Calculated properties

* Ni2Cu3 in R-3m, +3% uniaxial strain along [0001], other dimensions held: PBEsol average nearest-neighbor distance 2.481 Å, shortest Cu–neighbor distance in the first coordination shell 2.481 Å, distance from Cu to its farthest first-shell neighbor 2.581 Å
* LaYAl2O6 in P4/mmm: SevenNet-l3i5+D3(BJ) (machine-learned potential) ΔHf -3.37 eV atom⁻¹
* Ge2SiN4 in Cc: PET-OMAD-S+D3(BJ) (machine-learned potential) average volume per atom 10.6 Å³ per atom
* InLiH2F2 in R3m: RPBE calculated Eg (direct) 3.028 eV